PBEsol run on Cd4SeS2Te (space group Pmm2) finished: electron effective mass = 0.07 m_e
LDA run on Al3P2As (space group Imm2) finished: lattice constant a = 3.896 Å, lattice constant b = 11.69 Å, lattice constant c = 5.507 Å, density = 2.885 g/cm³, mean distance to the nearest neighbour = 2.369 Å, shortest distance between two atoms = 2.357 Å
LDA run on TiNbC2 (space group R-3m) finished: density of states within about 0.2 eV of the Fermi level = 0.321 states/eV per atom, mean Fermi velocity = 6.045 10⁵ m/s
HSE03 run on Cd4S3Se (space group P3m1), neutral S vacancy (site 1 of 3), 32-atom cell finished: calculated widest gap near the Fermi level = 1.864 eV, calculated gap between filled and empty levels = 1.864 eV